compound  symmetry  functional  result  lab value
(KrF2)2·HF  #8  diffusion Monte Carlo on cohesion (with LDA's fixed nodes)  cohesive energy E_coh from diffusion quantum Monte Carlo 1.12 eV atom⁻¹  -
NaSnTe  P-3m1  HSE06 with spin-orbit coupling  E_g,dir − E_g (HSE06+SOC) 0.23 eV; SOC-induced band gap narrowing (HSE06) -0.24 eV; non-SOC HSE06 bandgap 0.00 eV  -
Lu1 Ni1 O2  #193  r2SCAN+U  bulk modulus 135 GPa  -
ClF (chlorine monofluoride)  #14  HSE06  computed E_g (direct) 3.71 eV  -
Be2 Ca3 Si3  #63  PBEsol  heat of formation -0.37 eV atom⁻¹  -
La1 O5 Ru1 Si1  #2  HSE06  atomic volume 12.2 Å3/atom  -
NaY2RuO6  P21/c  r²SCAN  net magnetic moment μ 0.00 Bohr magnetons per atom  -
cubic lithium iodide  -  G0W0 with the Bethe-Salpeter equation (from r2SCAN)  computed G0W0+BSE optical gap 6.04 eV; lowest direct excitonic transition energy from G₀W₀ and the Bethe–Salpeter equation 6.04 eV; computed binding energy of the exciton associated with the optical gap 0.40 eV  band gap = 5.9 eV
BaRu2O6  P-31m  r²SCAN  spin-spiral stabilization energy relative to the most stable collinear configuration 0.0 meV per magnetic atom; angle away from parallel or antiparallel alignment for the spiral's nearest rotating spins 0.00 deg; twist rate of the spin spiral 0 ° per nm  -
Ir1 Si1 V6  #200  r²SCAN  ρ 8.31 g/cm3; formation energy with respect to competing phases 19 meV/atom; atomization energy per atom 5.49 eV atom⁻¹; density of states at the Fermi energy 1.04 per eV per atom  -
La5Mn3N8  P4/mmm  r²SCAN  largest local moment 3.18 μB; magnetisation μ_0M 0.00 T; spin polarization ratio at the Fermi energy (absolute value) 0.00 %; energy gain of the FM state over the most stable alternative spin configuration -19 meV per magnetic atom  -
Ti(CO3)2  P63/mmc  r2SCAN+rVV10  net magnetic moment μ 0.00 Bohr magnetons per atom  -